Computed values

r²SCAN run on indium (In) (#139) finished: E_form = 0.00 eV atom⁻¹